We ran HSE on P on Al's site in α-Al2O3 (space group R-3c) (charge -1, spin 1/2, about C3 symmetry, nucleus: O with 3 Al at 1.84 to 1.94 Å and 1 P at 1.88 Å, 1.88 Å from the atom with the most spin, mean of 3 alike) and found that its principal ¹⁷O hyperfine value (smallest in size) is 9.17 MHz, its principal ¹⁷O hyperfine value (middle in size) is -10.2 MHz, its principal ¹⁷O hyperfine value (largest in size) is 10.7 MHz and its core-polarization part of the isotropic ¹⁷O hyperfine coupling is 4.11 MHz. When a polar Pca2_1 Hf₀.₅Zr₀.₅O₂(001) slab between the (110) faces of two molybdenum electrodes shorted together (8 cation planes thick, ordered alloy, bcc Mo strained to fit the film, abrupt single-domain model, polarization counted from cubic fluorite, with 1/2 O removed and 1/2 F added for each outermost cation at its top interface, polarized toward the top interface, planes counted from the interface that the polarization points away from) is calculated with r2SCAN+rVV10 (remark: not checked against measurements), the mean cation Bader charge in cation plane 7 is 2.66 e and the mean cation Bader charge in cation plane 8 is 2.20 e. When the etch step (*O)3SiCl + H2O(g) → (*O)3Si(OH) + HCl(g) (H2O replacing Cl) on α-cristobalite SiO2(101) with 4.9 single silanols per nm² (1.63 nm² cell) is calculated with transition-state theory on HSE06-D3(BJ)//r2SCAN+rVV10 with a CCSD(T) cluster correction (remark: r2SCAN+rVV10 missed its lab check on barriers; a higher saddle may lie on the way), the log10 of the rate of crossing the barrier in s⁻¹ (from the gas at 1 Torr, per free site, 250 °C) is -3.7, the log10 of the rate of crossing the barrier in s⁻¹ (from the gas at 1 Torr, per free site, 600 °C) is -1.5, the log10 of the rate constant of crossing the barrier in s⁻¹ (from the adsorbed state, 25 °C) is -8.1, the log10 of the rate constant of crossing the barrier in s⁻¹ (from the adsorbed state, 250 °C) is 0.5 and the log10 of the rate constant of crossing the barrier in s⁻¹ (from the adsorbed state, 600 °C) is 5.1. We ran GGA-PBEsol on Ni segregated at the fcc Rh Σ5 (210)[001] symmetric tilt GB (dopant on Rh site, 6.19 dopant atoms/nm²) (remark: the solute changed the boundary's structure; the functionals differ on the solute's moment) and found that its magnetic moment of the Ni solute is 0.00 μB. When the reaction Co(acac)3(g) + 3 Al(CH3)2Cl(g) → CoAl(s) + 1/2 AlCl3(g) + 3/2 AlCl(g) + 21/4 C2H4(g) + 6 CO(g) + 9/2 CH4(g) (acac: acetylacetonate) is calculated with r2SCAN+rVV10//rev-vdW-DF2 (remark: this method missed its lab check, putting depositions too far uphill), the electronic reaction energy is 12.32 eV, the reaction free energy with each gas at 1 bar (200 °C) is 2.05 eV, the reaction free energy with each gas at 1 bar (300 °C) is 0.11 eV and the reaction free energy with each gas at 1 bar (400 °C) is -1.80 eV. When the formation of RuH(CH₂CHCH₂)₂(SiHCl₂) from Ru(CH₂CHCH₂)₂ and SiH₂Cl₂ by gas-phase oxidative addition is calculated with ωB97X-D3(BJ), the transition-state entropy at 298 K and 1 bar (relative to the separated reactants, singlet path, step 2 of 2) is -191.4 J/(mol K) and the zero-point contribution to the transition-state enthalpy (relative to the separated reactants, singlet path, step 2 of 2) is 8.4 kJ/mol. When HfO₂ (polar orthorhombic, No. 29) doped with Y on 6.25% of cation sites and F on 3.12% of anion sites (0 GPa, Hf₃₀Y₂O₆₂F₂ quasirandom supercell, single configuration) is calculated with r2SCAN+rVV10, the volume per cation site is 33.52 Å³ and the mean polar displacement of the anions from their fluorite sites is 0.282 Å. We ran r2SCAN+rVV10//rev-vdW-DF2 on the surface reaction CH₃CCH_ads → CH₃CC_ads + H_ads on single-crystal Mo(321) (remark: the same calculation in rev-vdW-DF2 missed its lab check) and found that its activation barrier from the adsorbed reactant is 0.71 eV and its energy of the transition state relative to the gas-phase reactant is -3.36 eV. When an In atom (bonded to 5 O; 3.61 Å from the defect) at interstitial H (charge -1; as H on metal; nearest metals In at 1.9 Å, In at 2.0 Å, In at 3.6 Å, In at 3.7 Å and In at 3.7 Å) in low-density a-InGaZnO₄ (ρ = 5.53 g/cm³) is calculated with LAK on r2SCAN geometries (remark: such values missed their lab check, which had only other elements; a learned potential made the glass; usually not the lowest form at this charge), the quadrupole coupling C_Q of ¹¹⁵In is -215 MHz. We ran scalar-relativistic MP2 on a pair of neutral Ti and Cr atoms in vacuum (lowest state found, head-on (180° c.m. scattering), c.m. energies) (remark: not checked against measurements; far from CCSD(T), as second order isn't enough) and found that its distance of closest approach (at 1 eV) is 1.289 Å, its distance of closest approach (at 3 eV) is 1.264 Å, its distance of closest approach (at 10 eV) is 1.196 Å and its distance of closest approach (at 30 eV) is 1.073 Å. We ran r²SCAN on the CsCl-type RuAl(110) / 4 atomic planes of hcp Ru(0001) / CsCl-type RuAl(110) junction (listed bottom to top, 5:10:5 surface-cell match, strain ≤ 3.2%, close-packed rows parallel) (remark: this method missed its lab check; an idealized interface; it has moments that may be an artifact) and found that its work of adhesion (between the Ru and the upper RuAl) is 4.62 J/m². When the reaction N-H* + Si2Cl6 → N-Si(SiCl3)Cl2* + HCl (first ligand exchange; SiCl3 = trichlorosilyl) on Si(100)-2×1 surface with one NH₂ and one H per dimer and all NH₂ groups aligned on one side of the row (in-plane supercell area of 1.18 nm²) is calculated with transition-state theory on HSE06-D3(BJ)//r2SCAN+rVV10 (remark: r2SCAN+rVV10 missed its lab check on barriers; the products lie above the transition state), the log10 of the rate of crossing the barrier in s⁻¹ (from the gas at 1 Torr, per free site, 200 °C) is 4.2, the log10 of the rate of crossing the barrier in s⁻¹ (from the gas at 1 Torr, per free site, 300 °C) is 3.1, the log10 of the rate of crossing the barrier in s⁻¹ (from the gas at 1 Torr, per free site, 400 °C) is 2.4, the log10 of the rate constant of crossing the barrier in s⁻¹ (from the adsorbed state, 100 °C) is 10.3, the log10 of the rate constant of crossing the barrier in s⁻¹ (from the adsorbed state, 200 °C) is 10.8 and the log10 of the rate constant of crossing the barrier in s⁻¹ (from the adsorbed state, 300 °C) is 11.1. We ran RPBE//rev-vdW-DF2 on the reaction AlF2* → AlF* + F* on Ir(111) (remark: this method puts whole depositions too far uphill) and found that its reaction energy (each species adsorbed separately) is 1.07 eV. We ran r2SCAN+rVV10 on In-doped polar orthorhombic HfO₂ (Pca2₁) with In on 18.8% of cation sites and charge-compensating vacancies on 4.69% of O sites (0 GPa, Hf₂₆In₆O₆₁ quasirandom supercell, single configuration) (remark: not checked against measurements) and found that its mean optical permittivity is 4.63. When the gas-phase reaction CHCCHCHCCH → CHCCCCCH + H2 is calculated with ωB97M-V//PBE0-D3(BJ) (remark: not checked against measurements), the reaction enthalpy at 298 K is 172.7 kJ/mol. When the reaction RhCp(CO)2(g) + 2 AlH3(N(CH3)3)(g) → RhAl(s) + AlCp(g) + 2 N(CH3)3(g) + 2 CO(g) + 3 H2(g) is calculated with RPBE//rev-vdW-DF2 (remark: this method missed its lab check, putting depositions too far uphill), the electronic reaction energy is -0.47 eV, the reaction free energy with each gas at 1 bar (200 °C) is -3.72 eV, the reaction free energy with each gas at 1 bar (300 °C) is -4.34 eV and the reaction free energy with each gas at 1 bar (400 °C) is -4.97 eV. When a short-circuited TiN(111)/AlN(0001)/TiN(111) capacitor with a wurtzite film and Ti-terminated electrodes (abrupt monodomain MFM stack, film of 10 cation layers, rs-TiN strained to its lattice, layers numbered from tail to head of P) is calculated with r2SCAN+rVV10 (remark: not checked against measurements), the out-of-plane polar cation-anion offset in cation plane 1 is 0.58 Å, the out-of-plane polar cation-anion offset in cation plane 2 is 0.59 Å, the out-of-plane polar cation-anion offset in cation plane 3 is 0.59 Å, the out-of-plane polar cation-anion offset in cation plane 4 is 0.59 Å, the out-of-plane polar cation-anion offset in cation plane 5 is 0.59 Å and the out-of-plane polar cation-anion offset in cation plane 6 is 0.59 Å. We ran optB88-vdW//rev-vdW-DF2 on the elementary step CH₃N* + * → CH₂N* + H* on tetragonal WSi₂(112) with Si termination (remark: the same calculation in rev-vdW-DF2 missed its lab check; the surface itself rearranges) and found that its activation barrier from the adsorbed reactant is 1.42 eV. We ran scalar-relativistic r2SCAN on a pair of neutral Cu and Sb atoms in vacuum (lowest state found, head-on (180° c.m. scattering), c.m. energies) (remark: not checked against measurements) and found that its distance of closest approach (at 1 eV) is 1.834 Å, its distance of closest approach (at 3 eV) is 1.741 Å, its distance of closest approach (at 10 eV) is 1.567 Å, its distance of closest approach (at 30 eV) is 1.354 Å, its distance of closest approach (at 100 eV) is 1.099 Å and its distance of closest approach (at 300 eV) is 0.871 Å. We ran ωB97M-V/SMD//B3LYP-D4 with 12 explicit outer waters on the loss of H⁺ and 2 H₂O from [VO(H₃SiO₄)(OH)(H₂O)₃]⁺ in water to give [VO(H₃SiO₄)(OH)₂] (ligand, in any protonation state: silicate) (remark: this method missed its lab check; the method's mean absolute error on like measurements is 1.6 log units) and found that its pKa at 25 °C is -4.6 and its standard Gibbs energy of reaction at 25 °C is -26.4 kJ/mol. When an O atom (bonded to 3 Ga; 3.88 Å from the defect) at interstitial H (charge -1; as H on metal; nearest metals Ga at 1.6 Å, Ga at 2.5 Å, Ga at 2.6 Å, Ga at 2.8 Å and Ga at 3.7 Å) in a-Ga₂O₃ is calculated with r²SCAN (remark: not checked against measurements; a learned potential made the glass; usually not the lowest form at this charge; includes a lasting rearrangement of the glass; without the cell's charged background, about 0.2 eV higher per unit of positive charge; with the core hole its sign may differ), the initial-state O 1s binding-energy shift (relative to its element's mean in the defect-free film) is 0.43 eV and the initial-state O 1s binding-energy shift (relative to the same atom without the defect) is 0.00 eV. We ran optB88-vdW//rev-vdW-DF2 on the reaction Co(tmeda)Cl* → CoCl* + tmeda* on Co/Si-terminated CoSi(100) precovered with 15.4 Si per nm² (1.56 nm² cell, tmeda: tetramethylethylenediamine) (remark: the same calculation in rev-vdW-DF2 missed its lab check on clean surfaces' barriers; the surface itself rearranges; an adsorbed state may be short-lived; the saddle has no imaginary mode on a rigid slab; the layer is metastable; a lower path, on which other bonds change too, may exist; DFT didn't follow the whole path; the saddle is mainly another motion than the bond's breaking) and found that its activation barrier from the adsorbed reactant is 1.02 eV. When the gas-phase reaction La(dmamp)3 → La(dmamp)2 + dmamp (dmamp: 1-dimethylamino-2-methyl-2-propoxo) is calculated with PBE0-D3(BJ) (remark: not checked against measurements; the functionals disagree widely), the bond dissociation enthalpy at 298 K is 482.5 kJ/mol and the reaction entropy at 298 K and 1 bar is 218 J/(mol K). We ran HSE06 ΔSCF on r2SCAN+rVV10 geometries on a Cl atom (in Cl3Hf; bonded to Hf; accepting an H bond from N; one of 3 alike) of the adsorbed product of the step N-H* + HfCl4 → N-HfCl3* + HCl on GaN(101̄0) with one NH₂ on each surface Ga atom and one H on each surface N atom (areal coverage of 1.01 per square nanometer) (remark: not checked against measurements; the product may have lower forms) and found that its core-level Cl 2p3/2 binding-energy shift (relative to Cl bonded to Hf in gaseous HfCl4) is -3.38 eV. We ran r2SCAN-D4//ωB97X-D3(BJ) on the gas-phase ion-pair formation e⁻ + B(SiMe3)Cl2 → B(SiMe3)Cl⁺ + Cl⁻ + e⁻ (remark: not checked against measurements) and found that its thermochemical threshold energy at 0 K is 7.84 eV. We ran LDA on 6.25 cat% Sr-doped t-HfO₂ (P42/nmc) with charge-compensating vacancies on 3.12% of the oxygen sites and dopants filling, one after another, neighboring cation layers normal to the polar-phase b axis (Hf₃₀Sr₂O₆₂ supercell, zero stress) (remark: not checked against measurements; the tetragonal cell is distorted, and is tetragonal only on average) and found that its shortest edge of the pseudocubic cell is 5.057 Å, its middle edge of the pseudocubic cell is 5.063 Å and its longest edge of the pseudocubic cell is 5.063 Å. When La- and Ta-codoped o-ZrO₂ (Pca2₁), La at 6.25% and Ta at 6.25% of the cation sublattice (0 GPa, Zr₂₈La₂Ta₂O₆₄ quasirandom supercell, single configuration) is calculated with r²SCAN (remark: not checked against measurements), the mean optical permittivity is 5.05. When the reaction TaCl5 → TaCl4* + Cl* (dissociative adsorption) on uncovered W(110) surface (A = 1.13 nm² per surface cell) is calculated with RPBE//r2SCAN+rVV10 (remark: not checked against measurements), the reaction energy (from the separated reactants to the product) is -2.46 eV and the reaction energy (from the separated reactants to the product, at the best site found) is -2.98 eV. When H2O adsorbed on a full inhibitor layer of bis(dimethylamino)dimethylsilane (bound by SiMe2(NMe2)2 → SiC6H17N2* + ½ H2; 1.9 per nm²) on bare Ru(0001) (1.57 nm² cell) is calculated with transition-state theory on r2SCAN+rVV10 (remark: this method missed its lab check on layers' densities and losses; the reference surface relaxed to a lower form), the Arrhenius activation energy of molecular desorption (250 °C) is 0.37 eV, the log10 of the prefactor of molecular desorption in s⁻¹ (250 °C) is 14.9, the log10 of the rate constant of molecular desorption in s⁻¹ (150 °C) is 10.5, the log10 of the rate constant of molecular desorption in s⁻¹ (250 °C) is 11.4, the log10 of the rate constant of molecular desorption in s⁻¹ (350 °C) is 11.9 and the log10 of the rate constant of molecular desorption in s⁻¹ (450 °C) is 12.3. When Hf substituting for one Al atom at a depth of 5.8 Å in Al-terminated RuAl(100) is calculated with r2SCAN+rVV10 on rescaled rev-vdW-DF2 geometries (remark: the same calculation in rev-vdW-DF2 missed its lab check on pure metals), the substitution energy (Hf taken from solid Hf, Al returned to solid Al) is -0.47 eV. We ran r2SCAN-D4//ωB97X-D3(BJ) on the gas-phase dissociative electron attachment e⁻ + SbH2(iPr) → SbH(iPr) + H⁻ (remark: not checked against measurements) and found that its thermochemical threshold energy at 0 K is 2.05 eV. When one impact of a neutral 6.8 eV Xe atom on pristine platinum (111) surface (incident angle 30° (0° = normal), undeflected path 0.97 Å from one Pt and 1.60 Å from a second, both in the topmost layer, sample at 0 K, frame with the highest force on the projectile) is calculated with PBEsol on r2SCAN geometries (remark: not checked against measurements; one trajectory, not a mean), the potential energy (relative to the slab at rest and the projectile far away) is 3.17 eV.